Calculations on a magnesium dopant on a hafnium site paired with a tantalum dopant on a hafnium site (Mg_{Hf}–Ta_{Hf}) in ferroelectric orthorhombic hafnium oxide (charge -2, spin 1/2, about C1 symmetry, nucleus: Ta with 7 O at 1.94 to 2.40 Å, part of the defect and with the most spin) with DD-PBE0 on HSE06 geometries (remark: transition-metal guests' couplings missed their lab check; the electron may be partly the host's own; the orbital term is left out, and may be large; the isotropic part lacks core polarization) yield a ¹⁸¹Ta anisotropic hyperfine parameter b (A∥ = a + 2b) of -72.2 MHz.
Calculations on a tantalum dopant on a zirconium site paired with an yttrium dopant on a zirconium site (Ta_{Zr}–Y_{Zr}) in baddeleyite (zirconia) (charge +1, spin 1/2, about C1 symmetry, nucleus: Ta with 7 O at 1.91 to 2.23 Å, part of the defect, 3.71 Å from the atom with the most spin) with DD-PBE0 on HSE06 geometries (remark: transition-metal guests' couplings missed their lab check; the isotropic part lacks core polarization) yield a ¹⁸¹Ta anisotropic hyperfine parameter b (A∥ = a + 2b) of 0.20 MHz.
With HSE, we obtain for a tantalum dopant on a gallium site (Ta_{Ga}) in gallium arsenide (charge 0, spin 1, about Td symmetry, nucleus: Ta with 4 As at 2.52 Å, part of the defect and with the most spin) (remark: transition-metal guests' couplings missed their lab check; the orbital term is left out, and may be large; the isotropic part lacks core polarization; in a test radical the isotropic part was over 25% off the all-electron value) a ¹⁸¹Ta anisotropic hyperfine parameter b (A∥ = a + 2b) of 0.00 MHz.